Calculated properties

* aqueous conversion of Ta(SO4)(OH)3(H2O)2, HSO4⁻ and H⁺ into Ta(SO4)2(OH)(H2O)3 plus H2O, ligand, in any protonation state: sulfate: PBE0-D3(BJ)/SMD//B3LYP-D4 with 12 explicit outer waters (remark: not checked against measurements, and ωB97M-V/SMD's mean absolute error on binding constants is 1.8 log units) decimal logarithm of the equilibrium constant K at 25 °C -6.5
* glassy Si3N4, reaction Si-N + H2 → Si-H + H-N of one molecule with one Si-N bond, lowest found in a search over such bonds: r2SCAN on r2SCAN+rVV10 geometries (remark: the same calculation in r2SCAN+rVV10 missed its lab check on reaction energies; a learned potential made the glass; the attacked bond doesn't fully break) overall reaction energy from the free gas molecule and guest-free glass to the product (negative if downhill) -0.26 eV
* carbon-bridged OSG (SiCOH) with bridging CH2:O = 1:3 (model Si32C16O48H32), reaction Si-O + HF → Si-F + H-O of one molecule with one Si-O bond, at one 1.63 Å bond picked for a low transition state, with the attacked Si bonded to 3 O and 1 C, and the leaving O to 2 Si at an angle of 138° to the bond: transition-state theory on r2SCAN+rVV10 (remark: not checked against measurements; the glass is a bond-switching model; may be several orders of magnitude too high; the highest of 2 saddles; no tunnelling or back reaction) log₁₀ of the elementary-step rate constant in s⁻¹ once the molecule has reached the bond, at 25 °C -2.0, log10 of the reaction rate per bond in s⁻¹ at 25 °C, in equilibrium with the gas at 1 bar -2.0
* adsorbate-free Si(001)-(2×1), reaction Si2H6(g) → Si2H5* + H* (dissociative adsorption; Si2H5 goes to the Ga atom and H to the Si atom) at the two atoms of one dimer (bare Si and bare Ga), 2.36 nm² cell: transition-state theory on r2SCAN+rVV10 (remark: this method missed its lab check on barriers; one fragment hasn't reached its own site) base-10 logarithm of the rate constant (s⁻¹) at 800 °C, with the adsorbed state as the initial state 10.1, base-10 logarithm of the rate constant (s⁻¹) at 1000 °C, with the adsorbed state as the initial state 10.4